wurtzite AlN with Sc on 8.33% of the cation sites, (0001) film at +1% biaxial strain, one quasi-random Al44Sc4N48 cell, single domain; LDA (remark: not checked against measurements); elastic constant C11 354 GPa; elastic constant C12 137 GPa; elastic constant C13 122 GPa; elastic constant C33 285 GPa; elastic constant C44 115 GPa
MoSi2 (molybdenum disilicide) in I4/mmm, C11b-type, [100] tensile loading, transverse and shear stresses relaxed; r²SCAN (remark: past the first instability in r2SCAN); volume change (at 15% tensile strain) 9.7 %; volume change (at 16.4% tensile strain) 10.3 %; volume change (at 17.5% tensile strain) 10.3 %; volume change (at 18.1% tensile strain) 10.4 %; volume change (at 18.8% tensile strain) 10.0 %; volume change (at 20% tensile strain) 9.3 %
gaseous VMe4, name: tetramethylvanadium; ωB97X-D3(BJ); zero-point energy 3.759 eV
solid C9H27ClSi4 (SMILES C[Si](C)(C)[Si](Cl)([Si](C)(C)C)[Si](C)(C)C), molecular crystal, space group Pa-3, 8 formula units per primitive cell; rev-vdW-DF2; mean Si-Cl bond length 2.159 Å; mean Si-C bond length 1.888 Å; mean Si-Si bond length 2.365 Å; shortest intermolecular H-H contact 2.28 Å; shortest intermolecular C-H contact 2.91 Å; shortest intermolecular Cl-H contact 2.99 Å
(0001) face of beta-Si3N4 carrying 6.0 silicon-hydrogen bonds and 6.0 NH groups per square nanometre, aniline adsorbed, 1.50 nm² surface unit cell, gas-phase pressure of 10 Pa; transition-state theory on optB88-vdW//r²SCAN+rVV10 (remark: not checked against measurements); log10 of the equilibrium fractional coverage by the intact molecule, ignoring reactions (250 °C) -6.4
gas-phase reaction HfCl3(OAc) → HfCl3 + OAc; a collision-limit estimate on PBE0-D3(BJ) (remark: not checked against measurements); log10 of an upper bound on the high-pressure rate constant in s⁻¹ (200 °C) -38.3; log10 of an upper bound on the high-pressure rate constant in s⁻¹ (300 °C) -28.2; log10 of an upper bound on the high-pressure rate constant in s⁻¹ (400 °C) -21.2
wurtzite aluminum nitride, point defect Si_N, total magnetic moment 0 μB for q = +5 and 1 μB for q = +4, metastable configuration at q = +4; HSE (remark: the same atoms are lower as another defect; it has rearranged away from the named sites; one charge is never the lowest (negative U); an unsure charge correction; one vibration describes it poorly; such values missed their lab check); Huang Rhys factor (charge +5, from the geometry of charge +4) 46; effective phonon energy (charge +5, along the +5/+4 configuration coordinate) 44 meV; Huang Rhys factor (charge +4, from the geometry of charge +5) 49; effective phonon energy (charge +4, along the +5/+4 configuration coordinate) 25 meV
bare W(110), MoCl5 adsorbed on a full inhibitor layer of iodoethane (bound by EtI → C2H4* + I* + ½ H2; 2.7 per nm²), 1.48 nm² cell, gas at 10 Pa; transition-state theory on rev-vdW-DF2//r²SCAN+rVV10 (remark: not checked against measurements; it binds more strongly between the inhibitors; the adsorbed precursor is ionized, so this holds only at about one per cell; with estimated vibrations); log10 of the equilibrium fractional coverage by the intact molecule, ignoring reactions (400 °C) -3.6
amorphous InGaZnO_x (In/Ga/Zn molar ratio 4/1/1), O atom (neighbours In at 2.15 Å (which has 5 O), In at 2.18 Å (5 O), Zn at 2.20 Å (5 O), In at 2.34 Å (6 O); 6.32 Å from the defect) at an O vacancy holding one H (charge 0; as H on metal; the missing O was bonded to 3 In and 1 Zn; nearest metals Zn at 1.6 Å, In at 2.1 Å, In at 2.2 Å, In at 3.6 Å and In at 3.6 Å); HSE06 on r²SCAN geometries (remark: not checked against measurements; a learned potential made the glass; this form is never the stable one in HSE06); isotropic ¹⁷O hyperfine coupling -51.0 MHz; principal ¹⁷O hyperfine value (smallest in size) -34.1 MHz; principal ¹⁷O hyperfine value (middle in size) -34.6 MHz; principal ¹⁷O hyperfine value (largest in size) -84.2 MHz
the gas-phase dissociative ionization e⁻ + EtCpH → EtCp + H⁺ + 2 e⁻, parent molecule: 1-ethylcyclopentadiene; CCSD(T)//ωB97X-D3(BJ); thermochemical threshold energy at 0 K 17.06 eV
amorphous SiO2 with 2.1 OSiMe3 and 2.1 OH per nm²; r²SCAN+rVV10 (remark: one small patch, and a learned potential made the glass; the surface is metastable, as it has a lower form; a thin slab's edges, which may be those of its other face); valence band maximum relative to the vacuum level -7.00 eV; conduction band minimum relative to the vacuum level -1.39 eV
InGaZnO4 in P2/m, N on O's site next to Si on Ga's site, with its cations ordered, in its lowest form at each charge; HSE (remark: not checked against measurements); relaxation volume (charge 0) -2.5 Å³; slope of the formation energy with tensile biaxial strain in the (001) plane (charge 0) 95 meV/%; slope of the formation energy with tensile strain under uniaxial stress along [100] (charge 0) 14 meV/%
surface reaction NH* + O* → OH* + N* on the Co(0001) surface; r²SCAN+rVV10//rev-vdW-DF2 (remark: not checked against measurements); reaction energy (each species adsorbed separately) 0.50 eV
gaseous AsH2AsH; ωB97M-V//ωB97X-D3(BJ) (remark: not checked against measurements); adiabatic ionization energy 8.20 eV
a-GaZnO (Ga:Zn = 1:1), Ga atom (bonded to 5 O; 2.82 Å from the defect) at an O vacancy holding one H (charge -1; as H on metal; the missing O was bonded to 3 Ga; nearest metals Ga at 1.8 Å, Ga at 1.9 Å, Ga at 2.3 Å, Zn at 3.1 Å and Zn at 3.2 Å); r²SCAN (remark: such values missed their lab check; a learned potential made the glass; metals trap two of the electrons, and in HSE06 such forms are almost never as stable as charge +1); quadrupole coupling C_Q of ⁷¹Ga -19.8 MHz; field-gradient asymmetry η 0.45
a 4-layer stack of WS2 in AbA BcB CbC AcA stacking, sites lettered from the bottom, anions in capitals; r²SCAN+rVV10 (remark: not checked against measurements); mean electrostatic potential at layer 2's atoms minus layer 1's (from the bottom) -46.8 mV; electron transfer upward from layer 1 to layer 2 1.61 ×10¹² cm⁻²; mean electrostatic potential at layer 3's atoms minus layer 2's (from the bottom) 0.0 mV; electron transfer upward from layer 2 to layer 3 0.00 ×10¹² cm⁻²; mean electrostatic potential at layer 4's atoms minus layer 3's (from the bottom) 46.8 mV; electron transfer upward from layer 3 to layer 4 -1.61 ×10¹² cm⁻²